First-principles data

compound & symmetry & system & theory & remark & result \\
\hline
amorphous Ga-Zn oxide (Ga:Zn = 1:1) & - & O atom (bonded to 2 Ga and 1 Zn; 2.98 Å from the defect) at an O vacancy holding two H (charge +2; as one H on metal and a hydroxyl; the missing O was bonded to 1 Ga and 2 Zn; nearest metals Ga at 1.7 Å, Zn at 2.1 Å, Zn at 2.1 Å, Zn at 2.9 Å and Zn at 3.8 Å) & LAK on r2SCAN geometries & such values missed their lab check; a learned potential made the glass & ¹⁷O quadrupole coupling C_Q (eQV_zz/h) 4.47 MHz \\
(0001) face of bare cobalt & - & ordered monolayer of the thiol C12H10S (R-SH → RS* + ½ H2, R = biphenyl-4-yl) & rev-vdW-DF2 & not checked against measurements; a small difference, which magnifies errors & reaction energy per additional molecule as coverage goes from 3.17 to 3.81 nm⁻² (negative if favourable) -2.0 eV; reaction energy per additional molecule as coverage goes from 3.81 to 4.76 nm⁻² (negative if favourable) -2.2 eV \\
CH$_{3}$ adsorbed on Co/Si-terminated CoSi(100) precovered with 1.9 (EtCp) per nm² & - & surface cell area 1.56 nm² & rev-vdW-DF2 & - & d(C_ads–Si_surf), shortest 1.94 Å; d(C_ads–Co_surf), shortest 2.33 Å; d(H_ads–Co_surf), shortest 1.82 Å; longest C-H bond length in the adsorbate 1.16 Å \\
SiHMe3 adsorbed on bare wurtzite ZnO(10-10) & - & coverage 0.75 × 10¹⁴ cm⁻², molecular state & r2SCAN+rVV10 & at best metastable, as a reacted form is lower in r2SCAN+rVV10 & distortion energy of the surface on adsorption 0.10 eV; distortion energy of the adsorbate, E$_{dist}$,ads 0.07 eV; interaction energy of the deformed adsorbate and surface -1.12 eV; ΔE$_{c}$,nl on adsorption (nonlocal dispersion term) -0.32 eV \\
gas-phase ligand exchange Ir(EtCp)(CO)2 + AlCl3 → IrCl(CO)2 + Al(EtCp)Cl2 & - & - & ωB97X-D3(BJ) & - & 298 K reaction entropy at 1 bar 19.0 J/(mol K); zero-point energy difference (products minus reactants) -0.5 kJ/mol \\
4H-SiC & - & Pt interstitial, 4H polytype, charge +1, spin 1/2, about C1 symmetry, nucleus: C with 4 Si at 1.80 to 1.90 Å, 2.84 Å from the atom with the most spin & r2SCAN on HSE06 geometries & - & atomic spin population (Voronoi partitioning) 0.047 electrons \\
reaction Ir(CH2CHCHCH2)(Cp)* + O* → Ir(CH2CHCHCH2)* + cyclo[CH(O)CHCHCHCH]* on Ir(211) precovered with 7.7 O per nm² & - & surface cell area 1.82 nm² & optB88-vdW//rev-vdW-DF2 & the same calculation in rev-vdW-DF2 missed its lab check on clean surfaces' barriers; the path's real top is probably higher; only an estimate, as no saddle converged & transition-state energy relative to the separately adsorbed reactants 2.82 eV \\
amorphous In-Ga-Zn-O (In:Ga:Zn = 1:2:1) & - & In atom (neighbours O at 2.09, 2.10, 2.11, 2.20 and 2.26 Å; nearest metal In at 3.24 Å; 5.76 Å from the defect) at an O vacancy holding one H (charge 0; as H on metal; the missing O was bonded to 2 Ga and 1 Zn; nearest metals Ga at 1.7 Å, Ga at 1.9 Å, Zn at 2.6 Å, Ga at 3.0 Å and Ga at 3.2 Å) & DFT-r2SCAN & not checked against measurements; a learned potential made the glass; it may ionize in a larger cell; this method's Ga and In couplings were 30 to 70% too small in two measured radicals; the isotropic part lacks core polarization; this form is never the stable one in HSE06 & isotropic hyperfine constant A$_{iso}$ of ¹¹⁵In 209 MHz; principal ¹¹⁵In hyperfine coupling constant of least magnitude 206 MHz; A$_{mid}$(¹¹⁵In) (hyperfine principal value of intermediate magnitude) 207 MHz; A$_{max}$(¹¹⁵In) (hyperfine principal value of largest magnitude) 215 MHz \\
near-interface Ga vacancy in a pseudomorphic Al$_{0.25}$Ga$_{0.75}$N/GaN(0001) heterostructure & - & 6.2 Å deep into the GaN at interface 1 (Ga-face (0001) GaN vs Al$_{0.25}$Ga$_{0.75}$N), site with 4 N neighbours, Fermi energy at the GaN VBM, α-Ga as the Ga reservoir & DFT-HSE06 & one site in one model; a hybrid's energy for a metal is a doubtful reference; not checked against measurements & formation energy (q = 0) 7.86 eV; formation energy (q = -1) 9.25 eV; formation energy (q = -2) 11.07 eV; formation energy (q = -3) 13.30 eV \\
added chlorine atom in amorphous Ru$_{70}$Ta$_{30}$ & - & in one cell, at the highest saddle of the easiest endless path, with nearby atoms Ru 2.22, Ta 2.30, Ta 2.42, Ru 2.44, Ru 2.61, Ta 2.77, Ta 2.79 Å away, without zero-point energy & PBEsol on rescaled r2SCAN geometries & not checked against measurements; a most stable site has a host atom moved to another place, and a lower one may have been missed; for H in metallic glasses such barriers are mostly above the measured ones; a learned potential made the glass & activation energy for diffusion 1.66 eV \\
4H-SiC with SiO$_{2}$ films on its polar faces (model 4) & - & added P atom (bonded to 3 C at 1.89 Å; 0.6 Å into the 4H-SiC from the interface at the Si face (0001) of 4H-SiC) at a C dangling bond (backed by three C, a C on a Si site of the top layer) with P in place of the C (charge 0; 0.6 Å into the 4H-SiC from the interface at the Si face (0001) of 4H-SiC) in a stack & r2SCAN ΔSCF on HSE06 geometries & atoms' shifts narrowly missed their lab check; one small model of the interface & P 2p3/2 CEBE (zero at E$_{V}$ of 4H-SiC, scale calibrated to one measured line) 128.92 eV \\
Si dangling bond with three O back-bonds plus an added Br atom near the interface between SiO$_{2}$ and Si(110) & - & 4.3 Å from interface 2 on the amorphous SiO$_{2}$ side & DFT-HSE06 & one site in one model; shallow levels aren't counted; a lower structure may be missing & single stable charge state over the full range of E$_{F}$ in the Si gap 0.00 e \\
ordered In$_{0.5}$Al$_{0.5}$P & #115 & Ir atom occupying an In lattice site & DFT-HSE06 & - & spectral width of the emission at room temperature (h⁺ capture, initial q = -1) 0.25 eV \\
amorphous In-Ga-Zn-O (In:Ga:Zn = 2:1:2) & - & Zn atom (neighbours O at 2.03, 2.06, 2.19 and 2.50 Å; H at 1.57 Å; nearest metal Zn at 2.72 Å; 1.57 Å from the defect) at interstitial H (charge -1; as H on metal; nearest metals Zn at 1.6 Å, Ga at 2.9 Å, In at 3.0 Å, Zn at 3.0 Å and In at 3.5 Å) & HSE06 ΔSCF on r2SCAN geometries & not checked against measurements; a learned potential made the glass; usually not the lowest form at this charge; without the cell's charged background, about 0.2 eV higher per unit of positive charge & Zn 2p core-level shift (CLS) from the mean Zn binding energy in the pristine film 0.12 eV \\
a-Al$_{2}$O$_{3}$ on a-InGaZn$_{4}$O$_{7}$ & - & O atom (bonded to 1 H at 0.97 Å, 2 Zn at 1.99 to 2.05 Å and 1 In at 2.22 Å; bonded to the added H; 6.7 Å into the amorphous InGaZn4O7 from the other interface) at interstitial H (charge +1; 6.9 Å into the amorphous InGaZn4O7 from the interface) in a stack & HSE06 ΔSCF & atoms' shifts narrowly missed their lab check; one small model of the interface; atoms move off their sites & O 1s XPS peak shift toward higher binding energy from the average position inside the amorphous InGaZn$_{4}$O$_{7}$ before the defect is introduced 1.68 eV \\
α-cristobalite SiO2(101) with 4.9 single silanols per nm² & - & reaction Ta-O-H* + ZnEt2 → Ta-O-ZnEt* + C2H6 (next cycle's ligand exchange; following O-H* + TaCl5 → O-TaCl4* + HCl and then O-TaCl4* + H2O → O-TaCl3(OH)* + HCl and then O-TaCl3(OH)* + H2O → O-TaCl2(OH)2* + HCl and then O-TaCl2(OH)2* + H2O → O-TaCl(OH)3* + HCl and then O-TaCl(OH)3* + H2O → O-Ta(OH)4* + HCl; the grafted Ta is bonded to one O and one OH of the surface), 1.63 nm² cell & HSE06-D3(BJ)//r2SCAN+rVV10 with a ωB97M-V cluster correction & r2SCAN+rVV10 missed its lab check on barriers & intrinsic activation energy (adsorbed state to transition state) 0.38 eV; ΔE‡ relative to separated reactants -0.38 eV; barrier for the reverse step from an intermediate 1.48 eV; overall E$_{a}$ (max. rise from any state to a later state, incl. desorption) 0.38 eV \\